SCAN predicts that C$_{2}$Ge$_{4}$PbSi$_{5}$ [Cm, #8] has a calculated bandgap energy of 0.00 eV. PBE predicts that Hf2NbTi3C6 [C2/m] (-1.2% biaxial strain in the (001) plane) has a density of electronic states g(E) within roughly 0.4 eV on either side of the Fermi level of 0.210 states/eV per atom, a total energy per atom referenced to zero strain of 6.604 meV atom⁻¹ and an average in-plane stress (tensile positive) of -7.447 GPa. Stillinger-Weber (force field) gives Cd$_{3}$S$_{2}$Se$_{2}$Zn [R3m, #160] (biaxial ε$_{∥}$ = -3%, (11$\bar{2}$0) plane) a total energy per atom referenced to zero strain of 19.05 meV atom⁻¹ and an average in-plane stress (tensile positive) of -4.232 GPa. LDA gives bismuth-II a density of electronic states g(E) within roughly 0.4 eV on either side of the Fermi level of 0.546 states/eV per atom.